Calculated properties

When Si substituting for Ir at the coincidence interface of IrAl(110) with Ta-terminated WC-type TaN(0001) (one solute atom per 1.14 nm², matched at 9:16 surface cells, rotated by 5.9°, TaN strained by -0.4% and -4.2%) is calculated with DFT-r2SCAN (remark: this method missed its lab check; an idealized interface, with no sites tried inside the TaN; the host has moments that may be an artifact; the conductor would break within itself first), the Rice-Wang strengthening energy per solute atom (positive = strengthening, negative = embrittling), solute remaining on the TaN surface is -1.01 eV and the change in work of separation per unit area, solute on the TaN fracture surface is -0.14 J m-2.
When the reaction Ta(Cp)* → Ta* + (Cp)* on Si-terminated TaSi2(10-12) precovered with 15.7 Si per nm² (1.53 nm² cell) is calculated with r2SCAN+rVV10//rev-vdW-DF2 (remark: this method puts whole depositions too far uphill; the surface itself rearranges; the layer rearranges into a lower form than its reference; an adsorbed state may be short-lived; the layer has a lower arrangement that the search missed; the layer is metastable), the energy of reaction with all species adsorbed separately is 1.15 eV.
We ran DFT-HSE06 on the cobalt interstitial (Co_i) in arsenic selenide (C2/m) and found that its minimum Co–Se interatomic distance in charge state +2 is 2.48 Å, its minimum Co–As interatomic distance in charge state +1 is 2.39 Å, its minimum Co–Se interatomic distance in charge state 0 is 2.42 Å and its minimum Co–As interatomic distance in charge state -1 is 2.38 Å.
We ran DFT-r2SCAN on the vacancy-carbon pair (VAs–CAs) in zinc-blende aluminum arsenide (charge +2, Cs symmetry, local vibrational mode: the 5th highest of 8, mostly of atoms other than the defect's C, in a phonon gap) (remark: the structure may be metastable in r2SCAN) and found that its kinetic energy distribution (KED) fraction for the more strongly contributing of 2 Al atoms located 2.03 Å from the defect C is 0.27, its kinetic energy distribution (KED) fraction for the more weakly contributing of 2 Al atoms located 2.03 Å from the defect C is 0.26, its modal KE fraction (Al neighbour, 2.04 Å from defect C) is 0.09, its modal KE fraction (Al neighbour, 1.95 Å from defect C) is 0.04 and its fractional contribution to the mode kinetic energy from an As atom in the neighbourhood of the defect is 0.03.
When MoO(OH)Cl2(ads) → MoOCl2(ads) + OH(ads) on Mo/Si-terminated t-MoSi2(110) is calculated with harmonic transition-state theory on RPBE//rev-vdW-DF2, the base-10 logarithm of the forward reaction rate constant in s⁻¹ at 200 °C is 2.9, the base-10 logarithm of the forward reaction rate constant in s⁻¹ at 300 °C is 4.5, the base-10 logarithm of the forward reaction rate constant in s⁻¹ at 400 °C is 5.6 and the log10(k_rev/s⁻¹) at 300 °C, per site at unit coverages is 7.0.
When an In atom (bonded to 5 O; 3.09 Å from the defect) at interstitial H (charge +1; as a hydroxyl; nearest metals Ga at 2.4 Å, In at 2.6 Å, Zn at 2.9 Å, In at 3.1 Å and In at 3.2 Å) in amorphous oxide with a metal composition of In:Ga:Zn = 5:1:6 is calculated with DFT-r2SCAN (remark: not checked against measurements; a learned potential made the glass; without the cell's charged background, about 0.2 eV higher per unit of positive charge; with the core hole its sign may differ), the initial-state contribution to the In 1s binding energy shift from the average over In atoms in the defect-free film is -0.02 eV and the initial-state ΔBE(In 1s) vs. the same atom without the defect is -0.19 eV.
We ran DFT-PBEsol on the band of the symmetric N-C stretch of CH3 bonded to N (3 modes per cell) at the reacting site after the step Ge-H* + Hf(NMe2)4 → Ge-Hf(NMe2)3* + HNMe2 on H-terminated Ge(111) (one H per surface Ge atom) (cell area 1.2 nm²) (remark: the product may have lower forms) and found that its intensity-weighted mean harmonic frequency is 960 1/cm.
When the W/o-ZrO2/W stack in short circuit ((001)-oriented Pca2_1 film, (110)-oriented metal) (8 cation planes thick, bcc W strained to fit the film, abrupt single-domain model, polarization counted from cubic fluorite, with 1/2 F added for each outermost cation at its top interface, polarized toward the top interface, planes counted from the interface that the polarization points away from) is calculated with r2SCAN+rVV10 (remark: not checked against measurements), the average cation charge from Bader analysis in cation layer 7 is 2.68 e and the average cation charge from Bader analysis in cation layer 8 is 2.44 e.
When technetium replacing hafnium in baddeleyite-type hafnium oxide (charge +2, spin 1/2, about C1 symmetry, nucleus: Tc with 7 O at 1.82 to 2.27 Å, part of the defect and with the most spin) is calculated with DFT-HSE06 (remark: not checked against measurements), the quadrupole coupling constant C_Q of ⁹⁹Tc is 63.2 MHz and the η_Q is 0.47.
When one H2O molecule in amorphous CaMgSi2O6 network (static geometry at the minimum-energy site of one simulation cell, centre 2.16 Å from the closest atom of the guest-free glass, closest contact H···O = 1.51 Å) is calculated with r2SCAN+rVV10 (remark: a learned potential made the glass; bonds of the glass change; for the intact gas, which may also react with the glass), the harmonic vibrational frequency of the guest's 7th highest mode with the glass atoms frozen is 410 1/cm, the harmonic vibrational frequency of the guest's 8th highest mode with the glass atoms frozen is 360 1/cm and the harmonic vibrational frequency of the guest's 9th highest mode with the glass atoms frozen is 210 1/cm.
When the etch step (*O)2(*SiCl)SiCl + Cl(g) → (*O)(*SiCl)SiCl2 + *O• (Cl• breaking the Si-O back bond, from the Si side; O inserted in two of its back bonds) on silicon (100)-(2×1) with a single chlorine on each dimer atom (1.18 nm² surface cell) is calculated with r2SCAN+rVV10 (remark: not checked against measurements; other bonds change too; without the halogen atom's spin-orbit coupling), the product energy with respect to the separated reactants is -2.03 eV.
When Nb_W in a-Ta40W35Si25 (averaged over the different sites) is calculated with RPBE on r2SCAN geometries (remark: not checked against measurements; a learned potential made the glass; only 2 sites gave a value), the substitutional energy with respect to bulk niobium and bulk tungsten is -0.34 eV.
When CH3OH* → CH3* + OH* on Ru(10-15) precovered with 8.9 O atoms/nm² (surface cell area 1.35 nm²) is calculated with harmonic transition-state theory on r2SCAN+rVV10//rev-vdW-DF2 (remark: the same calculation in rev-vdW-DF2 missed its lab check on clean surfaces' barriers; the layer rearranges into a higher form than its reference, and a lower one may exist; the search may have missed a lower arrangement of the layer), the log10(k_rev/s⁻¹) at 300 °C, per site at unit coverages is -4.3.
When a Zn atom (bonded to 4 O; 2.53 Å from the defect) at an O vacancy holding two H (charge +2; as one H on metal and a hydroxyl; the missing O was bonded to 2 Ga and 1 Zn; nearest metals Ga at 1.8 Å, Ga at 1.9 Å, Zn at 2.6 Å, Zn at 3.2 Å and Ga at 3.4 Å) in amorphous oxide with a metal composition of In:Ga:Zn = 1:3:6 is calculated with DFT-r2SCAN (remark: not checked against measurements; a learned potential made the glass; without the cell's charged background, about 0.2 eV higher per unit of positive charge; with the core hole its sign may differ), the initial-state contribution to the Zn 1s binding energy shift from the average over Zn atoms in the defect-free film is 0.09 eV and the initial-state ΔBE(Zn 1s) vs. the same atom without the defect is 0.61 eV.
When a surface Al atom (bonded to 3 N and F; 1.8 Å below the adsorbate-free surface's top heavy atom) beside intact adsorbed HF on AlN(0001) with 75% F coverage relative to the top-layer Al sites (at a coverage of 1.00/nm²) is calculated with PBEsol ΔSCF on r2SCAN+rVV10 geometries (remark: its lab check passed, but had no case like this; the slab has an unscreened polarization field; partly dissociated, with a bond stretched by over 18%; the slab's own field lowers the top's lines by roughly 0.55 eV against the substrate's; a bond of the surface opens), the Al 2p3/2 core-level shift with respect to the substrate line is 0.93 eV.
We ran LAK on r2SCAN geometries on AlAs (F-43m) with Te on 1.56% of the As sites (3.4×10²⁰ cm⁻³) (periodic array of neutral dopants, at the undoped r2SCAN lattice, no spin-orbit coupling) (remark: not checked against measurements) and found that its cell volume times rms matrix element of the dopant potential between conduction states separated by 1.11 Å⁻¹ and lying 0.00 eV from the band edge is 84 eV Å³.
When an O atom (bonded to 1 Ga at 1.97 Å, 2 Zn at 1.99 to 2.04 Å and 1 In at 2.36 Å; 2.9 Å from the defect's centre; 3.3 Å into the amorphous InGaZnO4 from the interface) at Cu on Ga's site with added H (charge -1; 3.7 Å into the amorphous InGaZnO4 from the interface) in a stack of bilayer model 2 of a-SiO2 on top of a-InGaZnO4 is calculated with HSE06 ΔSCF (remark: atoms' shifts narrowly missed their lab check; one small model of the interface; includes a wider rearrangement of the stack; a lower structure may be missing), the ΔE_B(O 1s) relative to the same atom in the defect-free system is 0.23 eV.
When an In atom (bonded to 6 O at 2.06 to 2.38 Å) in amorphous In-Ga oxide (In:Ga = 3:1) (defect-free, quenched sample 7) is calculated with HSE06 on r2SCAN geometries (remark: such values missed their lab check, which had only other elements; a learned potential made the glass), the quadrupole coupling constant C_Q of ¹¹⁵In is -318 MHz.
We ran r2SCAN+rVV10 with HSE06 band edges on Cr on Bi's site in rhombohedral Bi2Se3 (R-3m) (in the growth that favours it most, with chemical potentials relative to the elements of -1.02 eV for Cr and 0 eV for Bi) (remark: not checked against measurements) and found that its energy of formation for net charge 0 with the electron chemical potential at the VBM is 0.59 eV and its defect formation energy with E_F halfway between the VBM and CBM is 0.59 eV.
We ran DD-RSH-CAM on tungsten on the silicon site (WSi) in zircon (ZrSiO4) and found that its PL FWHM (300 K, hole capture, initial charge +1) is 0.84 eV.
When one Br atom captured by the Al monovacancy in titanium trialuminide (I4/mmm) (lowest-energy Al site, Br coordinated by 4 Ti and 8 Al) is calculated with DFT-r2SCAN, the closest Br-Ti contact is 2.61 Å, the closest Br-Al contact is 2.99 Å and the distance from Br to the nearest ideal Al lattice site (vacant) is 0.00 Å.
We ran optB86b-vdW on r2SCAN geometries on vacancy-assisted beryllium migration in niobium trialuminide (I4/mmm) (occupying the Al lattice site, associated with a missing Al atom) (remark: not checked against measurements; activation energies built on it missed their lab check) and found that its barrier to migration parallel to the (001) plane is 1.12 eV, its upper limit on the migration energy for diffusion in all three dimensions is 1.12 eV and its highest transition-state energy among the impurity hops, referenced to the ground-state impurity–vacancy complex is 1.12 eV.
When the reactant complex of the gas-phase protolysis AlFI2 + HI → AlI3 + HF (singlet) is calculated with r2SCAN-D4//ωB97X-D3(BJ) (remark: not checked against measurements), the enthalpy relative to the separated reactants at 298 K is -30.9 kJ/mol.
When the adsorbed product of the step Si-H* + BCl3 → Si-BCl2* + HCl on H/Si0.5Ge0.5(100)-(2×1) with two H per dimer, one on each atom (at a coverage of 0.82/nm²) is calculated with r2SCAN on r2SCAN+rVV10 geometries (remark: one random arrangement of the alloy; the product may have lower forms), the adsorption-induced vacuum level shift ΔE_vac (relative to the surface without adsorbate) is 0.14 eV.
When one HCl molecule in amorphous TiSi2O6 (at one cell's bottleneck, in a ring of 1 Ti, 7 Si and 8 O atoms, centred 1.76 Å from the nearest atom of the undisturbed glass, closest contact H to O 1.69 Å) is calculated with r2SCAN on r2SCAN+rVV10 geometries (remark: not checked against measurements; a learned potential made the glass; bonds of the glass change; for the intact gas, which may also react with the glass; counted from a lower form of the glass), the gas permeation barrier, taken as the maximum insertion energy along the easiest path through the glass with respect to the free gas is 2.58 eV and the migration barrier from the lowest-energy site to the highest saddle point on the most favorable path through the glass is 2.56 eV.
We ran r2SCAN-D4 on a saddle from the learned potential OrbMol-v2 on the gas-phase abstraction reaction of F atoms with AlH(CH3)2 to give Al(CH3)2 and HF (remark: not checked against measurements; DFT didn't confirm this saddle) and found that its electronic energy of the doublet transition state relative to the separated reactants is -251.8 kJ/mol.
We ran LAK on r2SCAN geometries on an O atom (neighbours Zn at 1.89 Å (which has 4 O), In at 2.09 Å (5 O), In at 2.12 Å (5 O); 2.6 Å from the defect) at interstitial H (charge -1; as H on metal; nearest metals In at 1.9 Å, In at 2.0 Å, Zn at 2.7 Å, Ga at 2.9 Å and In at 3.4 Å) in amorphous oxide with a metal composition of In:Ga:Zn = 3:1:1 (remark: such values missed their lab check; a learned potential made the glass; usually not the lowest form at this charge) and found that its nuclear quadrupole coupling constant C_Q of ¹⁷O is 3.31 MHz and its asymmetry parameter η of the electric field gradient tensor is 0.88.
When an N vacancy with added H near the interface of Al2O3 on Al0.25Ga0.75N(0001) (1.5 Å into the Al0.25Ga0.75N from interface 1, the Ga face, (0001), of Al0.25Ga0.75N against Al2O3) is calculated with HISS (remark: one site in one model; a metastable level in HSE06; includes a wider rearrangement of the stack; its depth differs with its charge; the same calculation in HSE06 missed its lab check), the E(0/-1) − E_V, with E_V of Al0.25Ga0.75N is 4.45 eV and the E(-1/-2) − E_V, with E_V of Al0.25Ga0.75N is 4.20 eV.
When V_N near the interfaces of Si3N4 on polar-terminated GaN (depth 2.2 Å in a-Si3N4 from interface 2 with the N face (000-1) of GaN, site with 3 Si neighbours) is calculated with DFT-r2SCAN (remark: one site in one model; shallow levels aren't counted; a nearby site is lower; a lower state of another sort isn't counted; its rebonding leaves an atom further out short of a bond), the preferred charge state in the p-type limit (Fermi level at the GaN VBM) is 3 e and the q (E_F at GaN CBM) is 1 e.
We ran DFT-r2SCAN on AlN (wurtzite), Zn content 16.7% and Hf content 16.7% of cation sites ((0001) film, +3% biaxial strain, Al32Zn8Hf8N48 SQS cell, homogeneous polarization switching via the h-BN-like structure) (remark: not checked against measurements) and found that its polarization switching barrier is 156.1 meV per formula unit, its energy difference between the reversed and initial states at fixed dopant positions is -6.8 meV per formula unit and its half of the polarisation reversal 2P_s along the c-axis is 103.4 μC/cm2.
When a C atom (in C10H26MoN3O; bonded to N and 3 C; one of 2 alike) of the adsorbed product of the step O-Mo(NtBu)2(NMe2)* + H2O → O-Mo(NtBu)(NHtBu)(NMe2)(OH)* (earlier: Mo(NtBu)2(NMe2)2 binds at O-H and loses NMe2 as HNMe2) on α-cristobalite SiO2 (101) with silanol number α_OH = 4.9 nm⁻² (single silanols) (at a coverage of 0.61/nm²) is calculated with HSE06 ΔSCF on r2SCAN+rVV10 geometries (remark: not checked against measurements; the product may have lower forms), the core-level C 1s binding-energy shift (relative to C bonded to N and 3 C in gaseous Mo(NtBu)2(NMe2)2) is 0.69 eV.
When yttrium on the aluminum site (YAl) in ruthenium aluminide (Pm-3m) is calculated with RPBE on r2SCAN geometries (remark: not checked against measurements), the heat of solution of yttrium (references: bulk Y and bulk Al) is 1.85 eV.